First-principles data

| compound | space group | system | method | calculated direct gap Eg,dir [eV] |
|---|---|---|---|---|
| Al2Ag2STeSe2 | C2 | - | DFT (r2SCAN) | 1.832 |
| SnCdK2S4 | I-42m | (110) in-plane biaxial strain of +0.5% | SCAN0 | 4.200 |